First-principles data

When a (100)-oriented surface of tetragonal BaAg3In (I4mm, no. 107) (7.5 Å film) is calculated with hybrid DFT (HSE06) (remark: doubtful: it includes the strain energy of another functional's geometry), the surface energy per unit area is 0.62 J m-2.
When the neutral Cr(Ga) defect in cubic CrGa4 (Im-3m, no. 229) (25-atom cell, Ga-rich) is calculated with DFT (r2SCAN) (remark: doubtful), the formation energy is 2.57 eV.
When a (101)-oriented slab of Mg5Y (about 13 Å thick ({301} on the underlying tetragonal axes), with Cd for the outermost Mg) is calculated with hybrid DFT (HSE06), the density of states within about 0.2 eV of the Fermi energy is 0.526 states/eV per atom.
We ran DFT (PBEsol) on monoclinic Mn3FeBC3 (Pm, no. 6) and found that its formation enthalpy is 0.00 eV/atom.
When the Ge(Sn) defect in orthorhombic TlSn2Br5 (Fmmm, no. 69) (1 in 8) is calculated with r2SCAN+rVV10, the substitution energy is 0.83 eV.
We ran GAM on a (010)-oriented surface of monoclinic ordered ZnS0.4Se0.2Te0.4 (Cm, no. 8) (4.0 Å film) and found that its EA is 3.10 eV.
When the (11-20) surface of HfWN (P3m1) (4.7 Å film) is calculated with r2SCAN+D3(BJ), the work function is 3.05 eV.
We ran SG4 on the (101) surface of Sr2PdGa10 (I4/mmm) (4.3 Å film) (remark: doubtful: it includes the strain energy of another functional's geometry) and found that its surface energy per unit area is 0.97 J m-2.
When rhombohedral KNaLiAu3P2 (R3m, no. 160) is calculated with vdW-DF-cx, the formation enthalpy is -0.37 eV/atom.
When the Rh(Co) defect in L12 VCo3 (1 in 24) is calculated with GAM, the density of states within about 0.4 eV of the Fermi energy is 1.201 states/eV per atom.
When SrSbAsO6 (P312) is calculated with DFT (PBEsol), the computed bandgap energy is 3.16 eV.
When a neutral Te vacancy (site 3 of 3) in Ge8S3Te5 (Cm) (32-atom cell, from the pure elements) is calculated with DFT (PBEsol), the formation energy is 2.05 eV.
We ran HSE06+SOC on Sb substituting for Cd (site 3 of 4) in MgCd2STe2 (Cm) (1 in 12) and found that its computed maximum bandgap in the neighbourhood of the Fermi energy is 0.694 eV, its computed highest occupied to lowest unoccupied eigenvalue gap is 0.694 eV, its total spin moment per cell is 0.983 Bohr magnetons, its largest atomic spin magnetic moment is 0.441 Bohr magnetons and its maximum magnitude of the site-projected orbital moment is 0.034 Bohr magnetons.
When the Co(B) defect in zinc-blende BAs (1 in 27) is calculated with r2SCAN+rVV10, the substitution energy is 2.00 eV.
When the Al(S) defect in triclinic Y2CuS2Te2O14 (P-1, no. 2) (1 in 6) is calculated with DFT (PBEsol), the total spin moment per cell is 0.000 Bohr magnetons and the largest atomic spin magnetic moment is 0.000 Bohr magnetons.
We ran DFT (r2SCAN) on a (100)-oriented surface of tetragonal U2Fe2Sn (P4/mbm, no. 127) (7.2 Å film) (remark: doubtful: it includes the strain energy of another functional's geometry) and found that its surface energy per unit area is 1.42 J m-2.